compound; space group; theory; incompressibility [GPa]
ordered LaAl0.5Ga0.5O3; R-3; MACE-MPA-0 (machine-learned potential); 180
SnSi4CGe4; Imm2; PBE; 78